Calculated properties

DFT-r2SCAN run on rhombohedral BaTiO3 (R3m), Cd on Ba's site finished: Q_Bader(Cd), q = +2 = 1.38 e, Q_Bader(Cd), q = 0 = 1.36 e